According to r2SCAN+SOC, a (10-10)-oriented surface of rhombohedral Sc$_{4}$RuZnGa$_{2}$ (R-3m) (film thickness 4.0 Å) has a density of electronic states g(E) within roughly 0.2 eV on either side of the Fermi level of 0.883 states/eV per atom.
According to rMS-RPBEl, tetragonal Y$_{2}$Pd$_{2}$Au (P4/mbm) (remark: doubtful) has a density of electronic states g(E) within roughly 0.2 eV on either side of the Fermi level of 0.527 states/eV per atom.
At the r2SCAN+D3(BJ) level, the (11-20) surface of CaNbB4 (P6/mmm) (6.2 Å film) shows a density of electronic states g(E) within roughly 0.2 eV on either side of the Fermi level of 0.449 states/eV per atom.
At the optPBE-vdW level, a (100)-oriented surface of tetragonal Pt$_{2}$PdNi$_{6}$ (P4$_{2}$/mnm) (film thickness 3.8 Å) shows a density of electronic states g(E) within roughly 0.2 eV on either side of the Fermi level of 1.615 states/eV per atom, a spin polarization near E$_{F}$ of -68.79 % and a maximum site-projected spin moment of 0.915 Bohr magnetons.
According to DFT-PBEsol, a (110)-oriented surface of tetragonal Ca$_{5}$Mg$_{4}$Al (P4/mmm) (film thickness 8.2 Å) has a density of electronic states g(E) within roughly 0.2 eV on either side of the Fermi level of 0.913 states/eV per atom.
According to HSE03, a (110)-oriented surface of tetragonal TiTa$_{4}$Mo$_{5}$ (P4/mmm) (film thickness 9.0 Å) has a density of electronic states g(E) within roughly 0.2 eV on either side of the Fermi level of 0.751 states/eV per atom.
According to DFT-HSE06, a (110)-oriented surface of tetragonal Fe$_{5}$PtPd$_{3}$Ni (P4mm) (film thickness 5.6 Å) has a density of electronic states g(E) within roughly 0.2 eV on either side of the Fermi level of 0.288 states/eV per atom, a spin polarization near E$_{F}$ of -26.54 % and a maximum site-projected spin moment of 3.606 Bohr magnetons.
At the r2SCAN+SOC level, a (110)-oriented surface of CsCl-type GdAl (film thickness 5.1 Å) shows a density of electronic states g(E) within roughly 0.2 eV on either side of the Fermi level of 0.731 states/eV per atom, a maximum site-projected spin moment of 7.008 Bohr magnetons and a magnitude of the largest atomic orbital magnetic moment of 0.025 Bohr magnetons.
According to DFT-r2SCAN, the (100) surface of MnPt7Ge2 (I4/mmm) (5.9 Å film) has a density of electronic states g(E) within roughly 0.2 eV on either side of the Fermi level of 0.606 states/eV per atom, a spin polarization near E$_{F}$ of 9.68 % and a maximum site-projected spin moment of 4.342 Bohr magnetons.
According to DFT-PBEsol, the (110) surface of AgAl3 (P4/nmm) (10.2 Å film) has a density of electronic states g(E) within roughly 0.2 eV on either side of the Fermi level of 0.492 states/eV per atom.
According to DFT-HSE06, a (0001)-oriented surface of rhombohedral Pd$_{2}$Sn$_{4}$Sb (R-3m) (film thickness 9.5 Å) has a density of electronic states g(E) within roughly 0.2 eV on either side of the Fermi level of 0.417 states/eV per atom.
According to MS1, NiCu2Zn3 (P4/mmm) has a density of electronic states g(E) within roughly 0.2 eV on either side of the Fermi level of 0.337 states/eV per atom.
According to DFT-PBEsol, a (100)-oriented surface of tetragonal Rh$_{8}$Sn (I4/mmm) (film thickness 8.1 Å) has a density of electronic states g(E) within roughly 0.2 eV on either side of the Fermi level of 1.766 states/eV per atom.
According to TM, a (110)-oriented surface of tetragonal TiPt$_{2}$Cu (P4/mmm) (film thickness 11.4 Å) has a density of electronic states g(E) within roughly 0.2 eV on either side of the Fermi level of 0.376 states/eV per atom.
According to mBEEF, a (11-20)-oriented surface of trigonal HfZrN (P3m1) (film thickness 4.8 Å) has a density of electronic states g(E) within roughly 0.2 eV on either side of the Fermi level of 0.743 states/eV per atom.
At the DFT-HSE06 level, a (10-10)-oriented surface of trigonal TiNi$_{2}$Si$_{6}$ (P-3m1) (film thickness 6.4 Å) shows a density of electronic states g(E) within roughly 0.2 eV on either side of the Fermi level of 0.393 states/eV per atom.
At the DFT-HSE06 level, a (110)-oriented surface of cubic MgYPdAu (F-43m) (film thickness 4.8 Å) shows a density of electronic states g(E) within roughly 0.2 eV on either side of the Fermi level of 0.432 states/eV per atom.
At the DFT-PBEsol level, the (010) surface of SrMg5In6 (Cmmm) (14.2 Å film) (remark: doubtful) shows a density of electronic states g(E) within roughly 0.2 eV on either side of the Fermi level of 0.477 states/eV per atom.
At the DFT-PBEsol level, a (11-20)-oriented surface of hexagonal Pd$_{2}$AsTe (P-6m2) (film thickness 7.9 Å) shows a density of electronic states g(E) within roughly 0.2 eV on either side of the Fermi level of 0.469 states/eV per atom.
At the DFT-r2SCAN level, a (110)-oriented surface of tetragonal Ti$_{2}$PdCu$_{2}$ (P4/nmm) (film thickness 9.0 Å) shows a density of electronic states g(E) within roughly 0.2 eV on either side of the Fermi level of 0.649 states/eV per atom.
At the DFT-PBEsol level, a (11-20)-oriented surface of hexagonal Hf$_{2}$S (P6$_{3}$/mmc) (film thickness 6.7 Å) shows a density of electronic states g(E) within roughly 0.2 eV on either side of the Fermi level of 0.769 states/eV per atom.
At the DFT-r2SCAN level, a (010)-oriented surface of orthorhombic Y$_{2}$PdGe (Amm2) (film thickness 7.7 Å) shows a density of electronic states g(E) within roughly 0.2 eV on either side of the Fermi level of 0.659 states/eV per atom.
At the DFT (LDA) level, the (11-20) surface of VB3 (R-3m) (7.3 Å film) shows a density of electronic states g(E) within roughly 0.2 eV on either side of the Fermi level of 0.328 states/eV per atom.
At the SOGGA level, tetragonal VPd$_{5}$Au$_{2}$ (I4/mmm) shows a density of electronic states g(E) within roughly 0.2 eV on either side of the Fermi level of 0.793 states/eV per atom.
At the DFT-HSE06 level, a (110)-oriented surface of tetragonal TiNbMoAl (P4mm) (film thickness 6.9 Å) shows a density of electronic states g(E) within roughly 0.2 eV on either side of the Fermi level of 0.558 states/eV per atom.
At the DFT-PBEsol level, a (110)-oriented surface of tetragonal V$_{3}$CoNi$_{2}$ (P4/mmm) (film thickness 3.5 Å) shows a density of electronic states g(E) within roughly 0.2 eV on either side of the Fermi level of 1.462 states/eV per atom.
According to vdW-DF2, a (100)-oriented surface of tetragonal SrTaIr (P4/nmm) (film thickness 9.0 Å) has a density of electronic states g(E) within roughly 0.2 eV on either side of the Fermi level of 1.131 states/eV per atom.
According to DFT-r2SCAN, a (001)-oriented surface of cubic Te (Pm-3m) (film thickness 13.0 Å) has a density of electronic states g(E) within roughly 0.2 eV on either side of the Fermi level of 0.516 states/eV per atom.
At the vdW-DF-C09 level, hexagonal TiZn$_{3}$ (P6$_{3}$/mmc) shows a density of electronic states g(E) within roughly 0.2 eV on either side of the Fermi level of 0.479 states/eV per atom.
At the DFT-HSE06 level, La5P4S (I4/mmm) shows a density of electronic states g(E) within roughly 0.2 eV on either side of the Fermi level of 0.180 states/eV per atom.
According to BLYP, a (100) slab of MgYAl$_{4}$ (thickness ≈ 9 Å, indexed as {11-20} in the underlying hexagonal cell, Cd substituted for the outermost Mg) has a density of electronic states g(E) within roughly 0.2 eV on either side of the Fermi level of 0.477 states/eV per atom.
According to DFT-HSE06, a (110)-oriented surface of tetragonal Hf$_{5}$Zn (P4/mmm) (film thickness 4.4 Å) has a density of electronic states g(E) within roughly 0.2 eV on either side of the Fermi level of 1.018 states/eV per atom.